the gas-phase dissociative electron attachment e⁻ + V(OMe)4 → V(OMe)3 + OCH3⁻; B2GP-PLYP-D3(BJ)//ωB97X-D3(BJ) (remark: not checked against measurements); reaction threshold energy from thermochemistry at 0 K: 2.22 eV
the gas-phase dissociative ionization e⁻ + SiF3Br → SiF3 + Br⁺ + 2 e⁻; CCSD(T)//ωB97X-D3(BJ) (remark: not checked against measurements); reaction threshold energy from thermochemistry at 0 K: 15.92 eV
gas-phase dissociative electron attachment e⁻ + NiCpH → NiH + Cp⁻; r²SCAN-D4//ωB97X-D3(BJ) (remark: not checked against measurements); reaction threshold energy from thermochemistry at 0 K: 1.40 eV
process TiH<sub>3</sub>(SH)(g) + e⁻ → TiH<sub>2</sub>(SH)(g) + H⁺(g) + 2e⁻; PBE0-D3(BJ)//ωB97X-D3(BJ) (remark: not checked against measurements); reaction threshold energy from thermochemistry at 0 K: 15.82 eV
process RuH<sub>2</sub>(CO)<sub>3</sub>(g) + e⁻ → RuH(CO)<sub>3</sub>(g) + H⁺(g) + 2e⁻; ωB97M-V//ωB97X-D3(BJ) (remark: not checked against measurements); reaction threshold energy from thermochemistry at 0 K: 16.33 eV
dissociation of an isolated CHF<sub>2</sub>Cl molecule into CF<sub>2</sub>Cl and H⁻ upon capture of a free electron; B2GP-PLYP-D3(BJ)//ωB97X-D3(BJ) (remark: not checked against measurements); reaction threshold energy from thermochemistry at 0 K: 3.70 eV
OsO<sub>2</sub>⁻ formation by electron attachment to gas-phase OsO<sub>2</sub>Cl with loss of a neutral chlorine atom; CCSD(T)//ωB97X-D3(BJ) (remark: not checked against measurements; some of this molecule's thresholds have a large triples correction); reaction threshold energy from thermochemistry at 0 K: 1.14 eV
gas-phase dissociative ionization e⁻ + PH(OMe) → PH + OCH3⁺ (rearranged) + 2 e⁻; ωB97M-V//ωB97X-D3(BJ) (remark: not checked against measurements); reaction threshold energy from thermochemistry at 0 K: 10.54 eV
gas-phase dissociative ionization e⁻ + InMeF → InF⁺ + CH3 + 2 e⁻; PBE0-D3(BJ)//ωB97X-D3(BJ) (remark: not checked against measurements); reaction threshold energy from thermochemistry at 0 K: 10.45 eV
the gas-phase dissociative electron attachment e⁻ + SeS2 → SeS⁻ + S; r²SCAN-D4//ωB97X-D3(BJ) (remark: not checked against measurements); reaction threshold energy from thermochemistry at 0 K: 0.81 eV
the gas-phase dissociative electron attachment e⁻ + TiCl3(NHMe) → TiCl3⁻ + NHMe; PBE0-D3(BJ)//ωB97X-D3(BJ) (remark: not checked against measurements); reaction threshold energy from thermochemistry at 0 K: 1.10 eV
gas-phase ion-pair formation e⁻ + Ru(allyl)I(CO)3 → Ru(allyl)I(CO)2⁻ + CO⁺ + e⁻; PBE0-D3(BJ)//ωB97X-D3(BJ) (remark: not checked against measurements); reaction threshold energy from thermochemistry at 0 K: 13.42 eV
the gas-phase dissociative electron attachment e⁻ + TiCl3Br → TiCl2Br + Cl⁻; ωB97M-V//ωB97X-D3(BJ) (remark: not checked against measurements; unsure, as CCSD(T) disagrees); reaction threshold energy from thermochemistry at 0 K: 0.02 eV
MoBr<sub>3</sub>⁻ formation by electron attachment to gas-phase MoClBr<sub>3</sub> with loss of a neutral chlorine atom; ωB97M-V//ωB97X-D3(BJ) (remark: not checked against measurements); reaction threshold energy from thermochemistry at 0 K: 0.55 eV
process WF<sub>2</sub>Cl<sub>4</sub>(g) + e⁻ → WFCl<sub>4</sub>(g) + F⁺(g) + 2e⁻; r²SCAN-D4//ωB97X-D3(BJ) (remark: not checked against measurements); reaction threshold energy from thermochemistry at 0 K: 21.83 eV
ionizing electron–AlCl3(NH3) collision in the gas phase that yields the AlCl3 cation, a neutral NH3 fragment and 2 free electrons; r²SCAN-D4//ωB97X-D3(BJ) (remark: not checked against measurements); reaction threshold energy from thermochemistry at 0 K: 12.72 eV
electron-impact fragmentation of AsH<sub>2</sub>I gas into the cation AsHI⁺ and the atomic anion H⁻; r²SCAN-D4//ωB97X-D3(BJ) (remark: not checked against measurements); reaction threshold energy from thermochemistry at 0 K: 10.73 eV
the gas-phase ion-pair formation e⁻ + Sn(SH) → Sn⁺ + SH⁻ + e⁻; r²SCAN-D4//ωB97X-D3(BJ) (remark: not checked against measurements); reaction threshold energy from thermochemistry at 0 K: 8.09 eV
gas-phase dissociative ionization e⁻ + InCl2(dmp) → InCl(dmp)⁺ + Cl + 2 e⁻, dmp: 3-dimethylaminopropyl; ωB97M-V//ωB97X-D3(BJ) (remark: not checked against measurements); reaction threshold energy from thermochemistry at 0 K: 10.10 eV
gas-phase dissociative ionization e⁻ + Ti(NH2)(NMe2)2 → Ti(NMe2)2⁺ + NH2 + 2 e⁻; r²SCAN-D4//ωB97X-D3(BJ) (remark: not checked against measurements); reaction threshold energy from thermochemistry at 0 K: 9.74 eV
the gas-phase dissociative electron attachment e⁻ + nPrCHO → CH3CH2CHCHO + H⁻, parent molecule: butanal; PBE0-D3(BJ)//ωB97X-D3(BJ) (remark: not checked against measurements); reaction threshold energy from thermochemistry at 0 K: 3.04 eV
CoF<sub>2</sub>⁻ formation by electron attachment to gas-phase CoHF<sub>2</sub> with loss of a neutral hydrogen atom; r²SCAN-D4//ωB97X-D3(BJ) (remark: not checked against measurements); reaction threshold energy from thermochemistry at 0 K: -0.36 eV
gas-phase dissociative ionization e⁻ + CH2OMe → HCHO + CH3⁺ + 2 e⁻, parent molecule: methoxymethyl radical; ωB97M-V//ωB97X-D3(BJ) (remark: not checked against measurements); reaction threshold energy from thermochemistry at 0 K: 10.12 eV
process SnClBr<sub>3</sub>(g) + e⁻ → SnClBr<sub>2</sub>(g) + Br⁺(g) + 2e⁻; PBE0-D3(BJ)//ωB97X-D3(BJ) (remark: not checked against measurements); reaction threshold energy from thermochemistry at 0 K: 14.68 eV
gas-phase ion-pair formation e⁻ + TMCTS → C3H13O4Si4⁺ (SMILES C[SiH]1O[SiH]O[SiH](C)O[SiH](C)O1) (rearranged) + CH3⁻ + e⁻, parent molecule: 2,4,6,8-tetramethylcyclotetrasiloxane; PBE0-D3(BJ)//ωB97X-D3(BJ) (remark: not checked against measurements); reaction threshold energy from thermochemistry at 0 K: 9.55 eV
process MoOClBr(g) + e⁻ → MoClBr(g) + O⁺(g) + 2e⁻; B2GP-PLYP-D3(BJ)//ωB97X-D3(BJ) (remark: not checked against measurements); reaction threshold energy from thermochemistry at 0 K: 20.54 eV
gas-phase dissociative electron attachment e⁻ + Zr(OtBu)2 → Zr(OtBu)⁻ + OtBu; r²SCAN-D4//ωB97X-D3(BJ) (remark: not checked against measurements); reaction threshold energy from thermochemistry at 0 K: 4.49 eV
gas-phase dissociative electron attachment e⁻ + IrCp(CO)(PMe3) → IrCp(PMe3)⁻ + CO; PBE0-D3(BJ)//ωB97X-D3(BJ) (remark: not checked against measurements); reaction threshold energy from thermochemistry at 0 K: 2.66 eV
process NiF<sub>2</sub>(g) + e⁻ → NiF(g) + F⁺(g) + 2e⁻; ωB97M-V//ωB97X-D3(BJ) (remark: not checked against measurements); reaction threshold energy from thermochemistry at 0 K: 22.45 eV
gas-phase ion-pair formation e⁻ + Fe(allyl) → Fe⁺ + allyl⁻ + e⁻; r²SCAN-D4//ωB97X-D3(BJ) (remark: not checked against measurements; a ground state's spin is unsure); reaction threshold energy from thermochemistry at 0 K: 9.10 eV
gas-phase dissociative electron attachment e⁻ + BHEt2 → BHEt + C2H5⁻; CCSD(T)//ωB97X-D3(BJ) (remark: not checked against measurements); reaction threshold energy from thermochemistry at 0 K: 4.50 eV
the gas-phase ion-pair formation e⁻ + NbF2Cl3 → NbFCl3⁺ + F⁻ + e⁻; B2GP-PLYP-D3(BJ)//ωB97X-D3(BJ) (remark: not checked against measurements); reaction threshold energy from thermochemistry at 0 K: 9.20 eV